Calculated properties

Task: estimate the PBE0-D3(BJ)//ωB97X-D3(BJ) result for the gas-phase bond fission of SiF2(NH2) yielding SiF(NH2) + F (remark: not checked against measurements).
Answer: BDE(0 K) 4.54 eV

Task: estimate the PBE0-D3(BJ)//ωB97X-D3(BJ) result for the gas-phase dissociation TaCl5(C2H4) → TaCl5 + C2H4 (remark: not checked against measurements).
Answer: BDE(0 K) 0.31 eV

Q: What does CCSD(T)//ωB97X-D3(BJ) give for the gas-phase bond fission of MoOCl(NH2) yielding MoO(NH2) + Cl (remark: not checked against measurements; some of this molecule's thresholds have a large triples correction; a ground state's spin is unsure)?
A: The BDE(0 K) is 4.38 eV.

Task: estimate the r2SCAN-D4//ωB97X-D3(BJ) result for the gas-phase dissociation InMe2(acac) → InMe2 + acac (acac: acetylacetonato) (remark: not checked against measurements).
Answer: BDE(0 K) 4.01 eV

Q: What does r2SCAN-D4//ωB97X-D3(BJ) give for the gas-phase dissociation InH2Et → InHEt + H (remark: not checked against measurements)?
A: The BDE(0 K) is 2.88 eV.

Task: estimate the B2GP-PLYP-D3(BJ)//ωB97X-D3(BJ) result for the gas-phase bond fission of GeClBr yielding GeBr + Cl (remark: not checked against measurements).
Answer: BDE(0 K) 3.99 eV

Q: What does B2GP-PLYP-D3(BJ)//ωB97X-D3(BJ) give for the gas-phase dissociation SnEtCl → SnCl + C2H5 (remark: not checked against measurements)?
A: The BDE(0 K) is 2.15 eV.

Task: estimate the CCSD(T)//ωB97X-D3(BJ) result for the gas-phase dissociation SbH2Ph → SbH2 + Ph (remark: not checked against measurements).
Answer: BDE(0 K) 2.82 eV

Q: What does B2GP-PLYP-D3(BJ)//ωB97X-D3(BJ) give for the gas-phase bond fission of YI2 yielding YI + I (remark: not checked against measurements)?
A: The BDE(0 K) is 3.71 eV.

Q: What does B2GP-PLYP-D3(BJ)//ωB97X-D3(BJ) give for the gas-phase bond fission of CFBr2I yielding CFBr2 + I (remark: not checked against measurements)?
A: The BDE(0 K) is 1.85 eV.

Task: estimate the PBE0-D3(BJ)//ωB97X-D3(BJ) result for the gas-phase bond fission of MgF(NH2) yielding Mg(NH2) + F (remark: not checked against measurements).
Answer: BDE(0 K) 5.83 eV

Task: estimate the B2GP-PLYP-D3(BJ)//ωB97X-D3(BJ) result for the gas-phase bond fission of TeBr2 yielding TeBr + Br (remark: not checked against measurements).
Answer: BDE(0 K) 2.01 eV